First-principles data

W₃Ge₂Si₄ [No. 139] was studied in DFT (PBE), where its lattice parameter a equals 3.268 Å and its cell length c equals 24.03 Å. Within DFT (PBE), Pb₂Sn₄S₃Se₃ [No. 6] is found to have a lattice parameter a of 7.363 Å, a lattice constant b of 4.246 Å, a cell length c of 10.51 Å and a lattice parameter β (conventional cell) of 90.09 degrees.